DFT results

Q: What does r2SCAN give for Ga on the Au site in tetragonal In3Au2Sb (space group No. 115) (1 of 8 replaced)?
A: The cell parameter a is 4.712 Å, the c-axis lattice parameter is 6.659 Å, the avg. dopant–NN distance (8 neighbors) is 2.912 Å and the change in average atomic volume is 0.678 %.

Task: estimate the r2SCAN result for trigonal SnCuPdCo (space group No. 156).
Answer: cell parameter a 3.906 Å, c-axis lattice parameter 4.887 Å, crystallographic density D_x 8.939 g/cm3, average distance from each atom to its closest neighbor 2.447 Å and shortest interatomic distance 2.390 Å

Q: What does HSE06 give for Ga on the Al site in ReO3-type aluminum fluoride (1 of 16 replaced)?
A: The cell parameter a is 3.612 Å, the avg. dopant–NN distance (6 neighbors) is 1.864 Å and the change in average atomic volume is 0.939 %.

Q: What does r2SCAN give for Hf substituting for Sc in ScTa2Al4 (space group I4/mmm) (1 in 4)?
A: The cell parameter a is 6.737 Å, the c-axis lattice parameter is 5.408 Å, the avg. dopant–NN distance (4 neighbors) is 2.899 Å and the change in average atomic volume is -0.649 %.